{"compound": "CrFeNi2", "space_group": "No. 123", "method": "DFT (r2SCAN)", "Vzz(Ni) [×10²¹ V/m²]": -0.73, "(Vxx − Vyy)/Vzz at the Ni site": 0.16, "size of the Ni NMR quadrupolar coupling CQ [MHz]": 2.86, "position of the highest-frequency peak in the nickel NQR spectrum [MHz]": 1.44}
{"compound": "cyanobenzene (C7H5N)", "space_group": "No. 7", "method": "r²SCAN+rVV10", "Vzz(N) [×10²¹ V/m²]": -9.59, "(Vxx − Vyy)/Vzz at the N site": 0.33, "size of the N NMR quadrupolar coupling CQ [MHz]": 4.74, "position of the highest-frequency peak in the nitrogen NQR spectrum [MHz]": 3.94}
{"compound": "Sc5HfGa3", "space_group": "No. 193", "method": "DFT (r2SCAN)", "Vzz(Hf) [×10²¹ V/m²]": -12.3, "(Vxx − Vyy)/Vzz at the Hf site": 0.00, "size of the Hf NMR quadrupolar coupling CQ [MHz]": 1004, "position of the highest-frequency peak in the hafnium NQR spectrum [MHz]": 215, "Vzz(Ga) [×10²¹ V/m²]": 2.38, "(Vxx − Vyy)/Vzz at the Ga site": 0.23}
{"compound": "GaHf4S8", "space_group": "No. 216", "method": "DFT (r2SCAN)", "Vzz(Ga) [×10²¹ V/m²]": 0.00, "Vzz(Hf) [×10²¹ V/m²]": 2.40, "(Vxx − Vyy)/Vzz at the Hf site": 0.00, "size of the Hf NMR quadrupolar coupling CQ [MHz]": 196, "position of the highest-frequency peak in the hafnium NQR spectrum [MHz]": 41.9}
{"compound": "NiRhPd6", "space_group": "No. 123", "method": "DFT (r2SCAN)", "Vzz(Ni) [×10²¹ V/m²]": -9.47, "(Vxx − Vyy)/Vzz at the Ni site": 0.00, "size of the Ni NMR quadrupolar coupling CQ [MHz]": 37.1, "position of the highest-frequency peak in the nickel NQR spectrum [MHz]": 18.5, "Vzz(Rh) [×10²¹ V/m²]": -1.40, "(Vxx − Vyy)/Vzz at the Rh site": 0.00}
{"compound": "LiLa4CoO8", "space_group": "No. 65", "method": "r²SCAN+U", "Vzz(Li) [×10²¹ V/m²]": 0.148, "(Vxx − Vyy)/Vzz at the Li site": 0.02, "size of the Li NMR quadrupolar coupling CQ [MHz]": 0.143, "position of the highest-frequency peak in the lithium NQR spectrum [MHz]": 0.071, "Vzz(Co) [×10²¹ V/m²]": -17.8, "(Vxx − Vyy)/Vzz at the Co site": 0.00}
{"compound": "CrMoF6", "space_group": "No. 148", "method": "r²SCAN+U", "Vzz(Cr) [×10²¹ V/m²]": -0.34, "(Vxx − Vyy)/Vzz at the Cr site": 0.00, "size of the Cr NMR quadrupolar coupling CQ [MHz]": 1.22, "position of the highest-frequency peak in the chromium NQR spectrum [MHz]": 0.608, "Vzz(Mo) [×10²¹ V/m²]": -0.79, "(Vxx − Vyy)/Vzz at the Mo site": 0.00}
{"compound": "CdS2O3·2H2O", "space_group": "No. 14", "method": "r²SCAN+rVV10", "Vzz(Cd) [×10²¹ V/m²]": -5.22, "(Vxx − Vyy)/Vzz at the Cd site": 0.17}
{"compound": "Rh5GaAl2", "space_group": "Pbam", "method": "DFT (r2SCAN)", "Vzz(Ga) [×10²¹ V/m²]": 3.15, "(Vxx − Vyy)/Vzz at the Ga site": 0.44, "size of the Ga NMR quadrupolar coupling CQ [MHz]": 13.0, "position of the highest-frequency peak in the gallium NQR spectrum [MHz]": 6.72, "Vzz(Al) [×10²¹ V/m²]": 1.27, "(Vxx − Vyy)/Vzz at the Al site": 0.04}
{"compound": "Pb5SeS4", "space_group": "No. 139", "method": "r²SCAN+rVV10", "Vzz(Se) [×10²¹ V/m²]": -0.37, "(Vxx − Vyy)/Vzz at the Se site": 0.00}
{"compound": "La5Cu4GaAl15", "space_group": "No. 107", "method": "DFT (r2SCAN)", "Vzz(Ga) [×10²¹ V/m²]": 0.67, "(Vxx − Vyy)/Vzz at the Ga site": 0.00, "size of the Ga NMR quadrupolar coupling CQ [MHz]": 2.77, "position of the highest-frequency peak in the gallium NQR spectrum [MHz]": 1.38}
{"compound": "SrFeIrAs2", "space_group": "I-4m2", "method": "DFT (r2SCAN)", "Vzz(Sr) [×10²¹ V/m²]": -2.32, "(Vxx − Vyy)/Vzz at the Sr site": 0.09, "size of the Sr NMR quadrupolar coupling CQ [MHz]": 17.1, "position of the highest-frequency peak in the strontium NQR spectrum [MHz]": 2.85, "Vzz(Fe) [×10²¹ V/m²]": 2.05, "(Vxx − Vyy)/Vzz at the Fe site": 0.12}